Calculated properties

We ran revTPSS on Fe3Ni [Immm, orthorhombic] and found that its net magnetization is 2.15 Bohr magnetons per atom. We ran PET-OMAD-S+D3(BJ) (machine-learned potential) on MgCd2Zn3S6 [P3m1, trigonal] and found that its volume is 20.9 Å^3/atom.